{"compound": "Si(100)-2×1 with the dangling bond of every dimer atom saturated by one F", "system": "etch step (*Si)2(*SiF)SiF → the surface without it + SiF2(g) (SiF2 leaving, with its neighbour's F; biaxially strained by +2%), 1.23 nm² cell", "method": "transition-state theory on rev-vdW-DF2//r2SCAN+rVV10", "remark": "r2SCAN+rVV10 missed its lab check on barriers; for the first to leave a perfect terrace; the products lie above the transition state", "log10 of the first-order rate constant (s⁻¹) for crossing the reaction barrier at 25 °C": -55.7, "log10 of the first-order rate constant (s⁻¹) for crossing the reaction barrier at 250 °C": -24.9, "log10 of the first-order rate constant (s⁻¹) for crossing the reaction barrier at 600 °C": -8.5}
{"compound": "beta-Si3N4", "space_group": "P6_3/m, No. 176", "system": "C–Hf defect pair (C_Si–Hf_Si), charge -1, spin 1/2, about Cs symmetry, nucleus: C with 3 N at 1.38 to 1.46 Å, part of the defect and with the most spin", "method": "PBEsol on HSE06 geometries", "carbon-13 contact hyperfine coupling [MHz]": 96.9, "axial component b of the carbon-13 hyperfine tensor (A∥ = a + 2b) [MHz]": 64.5, "spin-up minus spin-down electron count in the atom's Voronoi cell [electrons]": 0.544}
{"compound": "4H-SiC", "system": "Cl–N defect pair (Cl_C–N_i), 4H polytype, charge -1, spin 1/2, on the hexagonal site of C, about Cs symmetry, nucleus: Si with 3 C at 1.90 Å, 1 Cl at 1.94 Å and 3 Si at 2.51 Å, with the most spin", "method": "r2SCAN on HSE06 geometries", "remark": "the isotropic part lacks core polarization", "²⁹Si a_iso [MHz]": -364, "anisotropic HF interaction constant b for ²⁹Si (defined by A∥ = a + 2b) [MHz]": -30.1}
{"compound": "pristine Pt(111)", "system": "ordered monolayer of the thiol C11H24OS (R-SH → RS* + ½ H2, R = 11-hydroxyundecyl), 5 molecules per nm², 1 per cell", "method": "r2SCAN+rVV10 on rev-vdW-DF2 geometries", "remark": "this kind of calculation missed its lab check; such changes were mostly too negative", "work-function modification Δϕ due to the coating [eV]": -2.07}
{"compound": "wurtzite AlN", "space_group": "P63mc", "system": "Hf on Al's site next to Zr on Al's site, charge -1, spin 1/2, about Cs symmetry, nucleus: Al with 4 N at 1.83 to 1.90 Å, 3.22 Å from the atom with the most spin, mean of 2 alike", "method": "PBEsol on HSE06 geometries", "e²qQ/h of ²⁷Al [MHz]": -3.29, "spin-up minus spin-down electron count in the atom's Voronoi cell [electrons]": 0.005}
{"compound": "substrate-free HfO2 film with a thickness of 6 cation layers, cut parallel to the (100) plane of the polar Pca21 crystal", "system": "polar axis c, 1×2 cell, bare, doped with 2 Sm for Hf and 1 O vacancy per 51 Å² cell, dopants in the second cation layer", "method": "PBEsol on r2SCAN+rVV10 geometries", "remark": "not checked against measurements", "Sm doping energy relative to bixbyite Sm2O3 as reactant and monoclinic HfO2 as product [eV per Sm]": 0.520, "change in vacuum-level discontinuity on dopant incorporation (surface near the dopants minus remote surface) [eV]": -0.62}
{"compound": "pristine (-111) facet of m-ZrO2", "system": "O atom (bonded to C, and to Zr of the surface) of intact adsorbed CF3COOH, coverage 0.75 per nm²", "method": "r2SCAN+rVV10", "remark": "at best metastable, as a reacted form is lower; a bond of the surface opens", "r(O-C) [Å]": 1.31, "O(adsorbate)-Zr(surface) bond distance [Å]": 2.07, "height h above the top non-H atom of the adsorbate-free slab [Å]": 0.7}
{"compound": "Ni", "space_group": "Fm-3m", "system": "free-standing 3 nm thick (111) film, 15 atomic layers, 300 K, current along [1-21]", "method": "r2SCAN on rescaled PBEsol geometries", "remark": "not checked against measurements", "conductance per unit width in the ballistic limit [G₀/nm]": 56.0, "ballistic conductance normalised to cross-sectional area [×10¹⁵ S/m²]": 1.44, "conductance per unit cross section relative to bulk in the ballistic limit": 0.858, "σ/σ_bulk (same constant τ)": 0.893, "majority-spin ballistic conductance fraction G_maj/(G_maj + G_min) [%]": 36}
{"compound": "an adlayer of NO on Al-terminated NiAl(100)", "system": "1.0 nm² cell", "method": "RPBE//rev-vdW-DF2", "remark": "not checked against measurements; at best metastable in rev-vdW-DF2", "average chemisorption or physisorption energy per adsorbate at 4.0 per nm², negative if bound [eV]": -2.92, "average chemisorption or physisorption energy per adsorbate at 8.0 per nm², negative if bound [eV]": -2.82}
{"compound": "pristine Cu(100)", "system": "surface Cu atom (bonded to 8 Cu, and to N of the adsorbate; 0.1 Å above the adsorbate-free surface's top heavy atom) beside reacted N2O (split into N2 (on Cu) and O (on Cu)), coverage 0.99 per nm²", "method": "r2SCAN on r2SCAN+rVV10 geometries", "remark": "other products may be lower", "ground-state partial charge on Cu from Bader analysis [e]": 0.19, "Bader charge of Cu with the core hole (hole charge included) [e]": 0.65}
{"compound": "unsupported monoclinic θ-Al2O3(010) film (C2/m, 10 cation layers)", "system": "indexed on a 11.8 × 2.9 × 5.6 Å cell, with 3 H2O taken up on each face per 64 Å² cell", "method": "r2SCAN+rVV10", "remark": "not checked against measurements", "surface stress σ_s parallel to the 5.61 Å side of the cell (+ tensile, − compressive) [N/m]": -1.04, "surface stress f_⊥ (perpendicular to the 5.61 Å cell edge, positive for tension) [N/m]": -0.39, "absolute in-plane shear surface stress parallel to the 5.61 Å cell edge [N/m]": 0.69}
{"compound": "MgO", "space_group": "Fm-3m", "system": "Os on Mg's site, net spin 0 μB at charge 0 and 1 μB at charge -1", "method": "HSE06", "total mass-weighted distortion ΔQ (0/-1) [amu^½ Å]": 2.09, "maximum displacement of any atom between the q = 0 and q = -1 geometries [Å]": 0.26}
{"compound": "bond-breaking step that turns adsorbed PH3 into adsorbed PH2 plus hydrogen adatom on Co/Si-terminated CoSi2(110)", "method": "r2SCAN+rVV10//rev-vdW-DF2", "remark": "not checked against measurements", "ΔE of reaction with adsorbates at infinite separation [eV]": -0.25}
{"compound": "H abstraction step Rh(N,N′-dimethylacetamidinate)(CO)2* → Rh(CH3NC(CH3)NCH2)(CO)2* + H* on rhodium(111) at a CO precoverage of 7.6 nm⁻²", "system": "1.57 nm² cell, Me-amd: N,N'-dimethylacetamidinate", "method": "harmonic transition-state theory on RPBE//rev-vdW-DF2", "remark": "any barrier to entering the layer is left out; may be too fast, as any rise to the separated fragments isn't counted", "log10 of the reactive sticking coefficient at 300 °C, neglecting site blocking by the layer": -22.9}
{"compound": "N_O near the a-Al2O3/a-InGaZn4O7 interface", "system": "2.2 Å into the amorphous InGaZn4O7 from interface 1, at a site bonded to 4 Zn", "method": "HSE06", "remark": "one site in one model; shallow levels aren't counted; includes a wider rearrangement of the stack; a more oxidized form may be more stable", "lowest-formation-energy charge state with the Fermi level at the valence band edge of amorphous InGaZn4O7 [e]": 5, "defect charge state with the Fermi level at the conduction band edge of amorphous InGaZn4O7 [e]": -1}
{"compound": "Na on 1L 1T-ZrS2 (one adsorbed atom)", "method": "transition-state theory on HSE06//r2SCAN+rVV10 with r2SCAN+rVV10's prefactor", "remark": "the same calculation in r2SCAN+rVV10 missed its lab check on barriers; the program warned about an electronic state; may depend on the cell and k-mesh", "per-path rate constant for hopping in the lowest-barrier direction at 25 °C [s⁻¹]": 1.6e+10, "per-path rate constant for hopping in the lowest-barrier direction at 100 °C [s⁻¹]": 4.5e+10}
{"compound": "Ti2AlC", "space_group": "P6_3/mmc, No. 194", "system": "vacancy-mediated Re diffusion, on Al's site, paired with a vacancy of Al", "method": "PBEsol on r2SCAN geometries", "remark": "not checked against measurements", "impurity–vacancy binding energy (positive if attractive) [eV]": 0.20}
{"compound": "diamond (C)", "system": "substitutional Ga dopant, charge 0, spin 1/2, about C3v symmetry, nucleus: C with 4 C at 1.53 to 1.54 Å, 3.72 Å from the atom with the most spin, mean of 3 alike", "method": "DD-PBE0 on HSE06 geometries", "carbon-13 contact hyperfine coupling [MHz]": 3.38, "axial component b of the carbon-13 hyperfine tensor (A∥ = a + 2b) [MHz]": 1.49, "spin-up minus spin-down electron count in the atom's Voronoi cell [electrons]": 0.009}
{"compound": "MoSi2", "space_group": "I4/mmm, No. 139", "system": "Sb-for-Mo substitution", "method": "r2SCAN", "Sb Bader charge [e]": 0.10, "Sb site moment, m(Sb) [μ_B]": 0, "relaxation volume ΔV_rel [Å³]": 13.8, "minimum Sb-Si distance [Å]": 2.77, "minimum Sb-Mo distance [Å]": 3.17}
{"compound": "bromellite (BeO)", "system": "B-for-Be substitution, charge -1, atom: Be with 4 O at 1.64 to 1.94 Å, 1 B at 1.84 Å and 1 Be at 2.10 Å, 1.8 Å from the defect", "method": "r2SCAN ΔSCF", "remark": "such values missed their lab check, which had only other elements; functionals differ on Be's initial-state shifts", "initial-state Be 1s binding-energy shift with respect to the pristine crystal [eV]": -0.89, "screening contribution to the Be 1s binding-energy shift with respect to the pristine crystal [eV]": -0.50}
{"compound": "missing N atom near the interface of a HfO2 film on GaN(0001)", "system": "0.9 Å into the GaN from interface 2, the N face, (000-1), of GaN against HfO2, at a site bonded to 3 Ga + 1 Hf", "method": "HISS", "remark": "one site in one model; the defect moves or rebonds away from this site; includes a wider rearrangement of the stack; the same calculation in HSE06 missed its lab check", "effective electron correlation energy, U_eff, of the defect in charge state +2 [eV]": -0.04, "effective electron correlation energy, U_eff, of the defect in charge state +1 [eV]": -0.09}
{"compound": "rutile TiO2", "space_group": "P42/mnm", "system": "Ir on Ti's site, charge +2, spin 3/2, about D2h symmetry, nucleus: Ir with 6 O at 1.89 to 1.94 Å, part of the defect and with the most spin", "method": "DD-PBE0 on HSE06 geometries", "remark": "transition-metal guests' couplings missed their lab check; much of the isotropic part may be the PAW potential's error; the PAW potential made test molecules' isotropic parts too large; the orbital term is left out, and may be large; the isotropic part lacks core polarization", "isotropic ¹⁹³Ir hyperfine coupling a [MHz]": -65.5}
{"compound": "aqueous cleavage of the Si-O bond of Si(OSi(OH)3)2F-OSi(OH)3 (a cluster model of SiO2) by OH⁻", "system": "3 further explicit waters, etchant at 1 mol/L, associative path", "method": "r2SCAN-D4/SMD//B3LYP-D4", "remark": "this method missed its lab check; rough, as its top isn't a saddle", "log10 of the pseudo-first-order Eyring rate constant per bond in s⁻¹ at 25 °C and 1 mol/L etchant": 2.2}
{"compound": "A-type La2O3", "system": "Al–Y defect pair (Al_La–Y_La), charge 0, C1 but nearly Cs symmetry, local vibrational mode: the 4th highest of 4", "method": "r2SCAN", "remark": "its lab check passed, but had no case like this", "ν_harm [cm⁻¹]": 622}